According to HISS, the (010) surface of ScRh6Ga5 (space group Cmmm) (12.8 Å film) (remark: doubtful: it includes the strain energy of another functional's geometry) has a surface energy per unit area of 1.69 J m-2.
According to HISS+SOC, Pt2CuGa (100) (space group I4/mmm, No. 139) (film 7.9 angstroms in thickness) (remark: doubtful: it includes the strain energy of another functional's geometry) has a surface energy per unit area of 1.91 J m-2.
According to PET-OMat-S (machine-learned potential), the (11-20) surface of BaRh2Zn (space group R-3m) (4.4 Å film) has a surface energy per unit area of 0.92 J m-2.
According to r²SCAN, Pd8Au2Te (100) (space group C2/m, No. 12) (film 13.7 angstroms in thickness) has a surface energy per unit area of 1.59 J m-2.
At the r2SCAN+D3(BJ)-ATM level, Mg2HfPt3 (10-10) (space group P-3m1, No. 164) (film 11.8 angstroms in thickness) shows a surface energy per unit area of 1.86 J m-2.
According to LDA, AgCu7 (110) (space group P4/mmm, No. 123) (film 3.7 angstroms in thickness) (remark: doubtful: it includes the strain energy of another functional's geometry) has a surface energy per unit area of 2.12 J m-2.
According to GGA-PBEsol, ZrTiTe3 (010) (space group P21/m, No. 11) (film 7.6 angstroms in thickness) has a surface energy per unit area of 0.79 J m-2.
According to HISS, MgPb3S3Se (010) (space group Cm, No. 8) (film 4.1 angstroms in thickness) (remark: doubtful: it includes the strain energy of another functional's geometry) has a surface energy per unit area of 0.19 J m-2.
According to r²SCAN, LuBiO4 (100) (space group P21/c, No. 14) (film 7.6 angstroms in thickness) has a surface energy per unit area of 1.20 J m-2.
At the WC level, Hg2Zn2S3Se (010) (space group Cm, No. 8) (film 4.0 angstroms in thickness) (remark: doubtful: it includes the strain energy of another functional's geometry) shows a surface energy per unit area of 0.35 J m-2.
According to GGA-PBEsol, CaAlSi (100) (space group I41md, No. 109) (film 4.2 angstroms in thickness) has a surface energy per unit area of 0.97 J m-2.
At the PET-OMat-S (machine-learned potential) level, TaFe (110) (space group Pm-3m, No. 221) (film 10.7 angstroms in thickness) shows a surface energy per unit area of 2.24 J m-2.
At the MACE-MPA-0+D3(BJ) (machine-learned potential) level, EuH2 (001) (space group Pnma, No. 62) (film 6.9 angstroms in thickness) shows a surface energy per unit area of 0.93 J m-2.
According to HSE06, BaMgAuGa2 (100) (space group Imm2, No. 44) (film 6.7 angstroms in thickness) (remark: doubtful: it includes the strain energy of another functional's geometry) has a surface energy per unit area of 0.81 J m-2.
According to PET-OMat-S (machine-learned potential), Tl2PtCl6 (111) (space group Fm-3m, No. 225) (film 5.6 angstroms in thickness) has a surface energy per unit area of 0.03 J m-2.
At the PET-OMAD-S (machine-learned potential) level, La2Pd2O5 (101) (space group P42/m, No. 84) (film 8.5 angstroms in thickness) shows a surface energy per unit area of 0.99 J m-2.
According to r²SCAN, Ir8Cu (110) (space group I4/mmm, No. 139) (film 11.4 angstroms in thickness) has a surface energy per unit area of 3.05 J m-2.
According to HSE06, Zr2CrN3 (010) (space group Immm, No. 71) (film 9.0 angstroms in thickness) (remark: doubtful: it includes the strain energy of another functional's geometry) has a surface energy per unit area of 1.15 J m-2.
According to vdW-DF3-opt2, Mo3Cr (110) (space group P4/mmm, No. 123) (film 6.5 angstroms in thickness) (remark: doubtful: it includes the strain energy of another functional's geometry) has a surface energy per unit area of 3.18 J m-2.
At the r²SCAN level, the (010) surface of Pu (space group Fddd) (12.4 Å film) shows a surface energy per unit area of 2.09 J m-2.
According to r²SCAN, the (010) surface of Pb6S2SeTe3 (space group C2/m) (13.2 Å film) has a surface energy per unit area of 0.30 J m-2.
At the SevenNet-l3i5 (machine-learned potential) level, Y2NiZn (110) (space group Fm-3m, No. 225) (film 9.7 angstroms in thickness) shows a surface energy per unit area of 0.63 J m-2.
According to HISS, the (0001) surface of Ir2In3 (space group P-3m1) (16.5 Å film) (remark: doubtful: it includes the strain energy of another functional's geometry) has a surface energy per unit area of 1.21 J m-2.
At the vdW-DF-C09 level, AuCu2Zn (110) (space group Pmm2, No. 25) (film 10.8 angstroms in thickness) (remark: doubtful: it includes the strain energy of another functional's geometry) shows a surface energy per unit area of 1.75 J m-2.
According to GGA-PBEsol, Pd4As (001) (space group P-421c, No. 114) (film 11.3 angstroms in thickness) has a surface energy per unit area of 1.70 J m-2.
According to r²SCAN, Ba4Bi2S (010) (space group C2/m, No. 12) (film 9.6 angstroms in thickness) has a surface energy per unit area of 0.59 J m-2.
At the PET-OMat-S (machine-learned potential) level, CaPtP (110) (space group Pmc21, No. 26) (film 11.5 angstroms in thickness) shows a surface energy per unit area of 1.06 J m-2.
According to MACE-MPA-0 (machine-learned potential), HfZr2TiN4 (11-20) (space group P-6m2, No. 187) (film 7.7 angstroms in thickness) has a surface energy per unit area of 2.20 J m-2.
According to HSE12, MnHfSb2 (10-10) (space group P-3m1, No. 164) (film 3.4 angstroms in thickness) (remark: doubtful: it includes the strain energy of another functional's geometry) has a surface energy per unit area of 0.95 J m-2.
According to HSE06, scheelite LiYF4 (001) (film 10.7 angstroms in thickness) has a surface energy per unit area of 0.68 J m-2.
According to HSE06, InAl4P2As3 (100) (space group Imm2, No. 44) (film 8.0 angstroms in thickness) has a surface energy per unit area of 0.78 J m-2.
At the GGA-PBEsol level, Cs2AgCuO4 (010) (space group Amm2, No. 38) (film 7.8 angstroms in thickness) shows a surface energy per unit area of 0.19 J m-2.